DFT results

- YNb2Fe2 (I4/mmm): DFT-r2SCAN N(EF) 0.55 per eV per atom
- Ga5Ag5Ba2 (#38): DFT-r2SCAN N(EF) 0.33 per eV per atom
- Au11PdLa (#12): DFT-r2SCAN N(EF) 0.27 per eV per atom
- AlLaGe (#187): DFT-r2SCAN N(EF) 0.20 per eV per atom